Computed values

Calculations on a Ga atom (bonded to 5 O; 3.80 Å from the defect) at interstitial H (charge -1; as H on metal; nearest metals Ga at 1.5 Å, Ga at 1.7 Å, Ga at 2.9 Å, In at 3.0 Å and In at 3.3 Å) in non-crystalline In-Ga oxide of metal composition In:Ga = 1:1 with r2SCAN (remark: not checked against measurements; a learned potential made the glass; usually not the lowest form at this charge; without the cell's charged background, about 0.2 eV higher per unit of positive charge; with the core hole its sign may differ) yield an initial-state contribution to the Ga 1s binding energy shift from the average over Ga atoms in the defect-free film of -0.15 eV and a ΔEB(Ga 1s, initial state) with respect to the same site in the defect-free cell of -0.11 eV.
Calculations on the reaction Si-O + CH3OH → Si-OCH3 + H-O of one molecule with one Si-O bond in amorphous HfSiO4 (at one 1.66 Å bond picked as typical, with the attacked Si bonded to 4 O, and the leaving O to 1 Si and 2 Hf at angles of 100° and 101° to the bond) with transition-state theory on r²SCAN+rVV10 (remark: not checked against measurements; a learned potential made the glass; other bonds change too; may be several orders of magnitude too high; the search is unsure in glasses with a metal; the highest of 2 saddles; a higher saddle may lie on the way; no tunnelling or back reaction) yield a reaction rate per bond at 25 °C in equilibrium with a gas reservoir at 1 bar (log10 of the value in s⁻¹) of -24.4.
Calculations on a Hg-for-Al substitution in wurtzite aluminum nitride (charge +1, spin 1, about Cs symmetry) with HSE06 yield a total spin-up minus spin-down population of the Al atoms of 0.01 electrons, a total spin-up minus spin-down population of the Hg atoms of 0.17 electrons and a total spin-up minus spin-down population of the N atoms of 1.82 electrons.
With HSE06, we obtain for oxygen vacancy in amorphous In–Hf–Zn–O (In:Hf:Zn = 3:1:2) (mean over 3 sites with 2 In + 2 Zn around the O site, Fermi level at the conduction band minimum, against ½O2) (remark: a learned potential made the glass; not checked against measurements; some of its traps are shallow in r2SCAN, and may ionise in a larger cell; at some sites another trap is over 1 eV lower) a charged-state formation energy (q = 0) of 3.36 eV.
With optB88-vdW//rev-vdW-DF2, we obtain for N₂H₄* decomposition to 2 NH₂* on the (321) surface of molybdenum already carrying 2.4 cyclopentadienyl (Cp) groups per square nanometer (1.67 nm² cell) (remark: the same calculation in rev-vdW-DF2 missed its lab check on clean surfaces' barriers; the layer has a lower arrangement that the search missed; any barrier to entering the layer is left out) a TS energy vs. gas-phase reactant of -1.25 eV.
Calculations on a Cl atom (in Cl5Si2; bonded to Si; one of 5 alike) of the adsorbed product of the step O-H* + Si2Cl6 → O-Si(SiCl3)Cl2* + HCl (SiCl3 = trichlorosilyl) on GaN(0001) slab with a mixed top termination of 75% Ga–OH and 25% Ga–H₂O (coverage 0.95 per nm²) with r²SCAN on r²SCAN+rVV10 geometries (remark: the slab has an unscreened polarization field; the surface is metastable, as it has a lower form; the product may have lower forms) yield a ground-state partial charge on Cl from Bader analysis of -0.73 e, a final-state Bader charge of Cl, including the core-hole charge of 0.01 e, a Bader electron gain ΔN of the adsorbate in response to core ionization (overestimates the transferred charge) of 0.09 and a full span of initial-state Cl 2p3/2 XPS shifts within the set of like atoms (highest − lowest) of 0.27 eV.
Calculations on the first transition state in the aqueous cleavage of the Zn-O bond of Zn(OH)(H2O)2-OGa(OH)2(H2O) (a cluster model of an oxide of In, Ga, Zn or Sn, such as IGZO or ITO) by HF with H3O⁺ (3 further explicit waters, etchant at 1 mol/L, its parts already together, a path on which the metal first binds the new group; at this point: Zn-F forms) with ωB97M-V/SMD//B3LYP-D4 yield a Wiberg bond index of the Zn–O bond to the leaving group of 0.14.
With harmonic transition-state theory on r²SCAN+rVV10//rev-vdW-DF2, we obtain for RhCl(CO)₂* → Rh(CO)₂* + Cl* on Rh(211) precovered with 7.5 CO/nm² (1.07 nm² cell) (remark: the same calculation in rev-vdW-DF2 missed its lab check on clean surfaces' barriers; any barrier to entering the layer is left out; the slab's lower magnetic state isn't used; may be too fast, as any rise to the separated fragments isn't counted) a decadic logarithm of the reactive sticking coefficient at 300 °C in the absence of blocking by the layer of 0.0.
With r²SCAN-D4/SMD//B3LYP-D4, we obtain for Si-C scission of Si(OH)₃-CF₃ by undissociated HF in water, modelling a low-k film before or after plasma exposure (3 further explicit waters, etchant at 1 mol/L, associative path) (remark: this method missed its lab check) a ΔG of the reactant complex vs. separated reactants (25 °C) of 10.8 kJ mol⁻¹, a Gibbs free energy of the first transition state (Si-F bond formation and 2 H transfers) relative to the separated reactants at 25 °C of 25.7 kJ mol⁻¹, a free energy ΔG of the reaction intermediate referenced to infinitely separated reactants (adduct, 25 °C) of -4.5 kJ mol⁻¹, a TS2 free energy relative to the reactants at infinite separation (Si-C breaking, transfer of 3 H, T = 25 °C) of 74.3 kJ mol⁻¹ and a ΔG of the product complex vs. separated reactants (25 °C) of -126.4 kJ mol⁻¹.
Calculations on a N-for-Se substitution in ordered ZnSe₀.₂₅S₀.₇₅ (space group P4̄3m) (an ordered alloy) with DD-RSH-CAM yield a nearest-neighbour distance dNN of N (neighbour: S), charge +2 of 1.66 angstrom, a N displacement from the ideal lattice site, charge state +2 of 1.22 angstrom, a nearest-neighbour distance dNN of N (neighbour: S), charge +1 of 1.80 angstrom, a N displacement from the ideal lattice site, charge state +1 of 1.14 angstrom, a nearest-neighbour distance dNN of N (neighbour: Zn), charge 0 of 2.04 angstrom and a N displacement from the ideal lattice site, charge state 0 of 0.04 angstrom.
Calculations on AlH3(N(CH3)3) adsorbed on Al-terminated θ-CuAl2(001) precovered with 1.1 iPr-amd per nm² (1.83 nm² cell, iPr-amd: N,N'-diisopropylacetamidinate) with optB88-vdW//rev-vdW-DF2 (remark: the same calculation in rev-vdW-DF2 missed its lab check on clean surfaces; the clean surface's cell may differ in width) yield a change in adsorption energy relative to the clean surface (positive = weaker binding) of 0.27 eV.
With PBEsol on r²SCAN geometries, we obtain for vacancy-assisted Fe migration in vanadium aluminum carbide (V₂AlC) (space group P6₃/mmc) (on Al's site, paired with a vacancy of Al) (remark: not checked against measurements; activation energies built on it missed their lab check) a migration barrier within the (001) plane of 0.94 eV and a maximum saddle-point energy of the dopant-moving jumps, with the lowest dopant–vacancy pair as zero of 0.94 eV.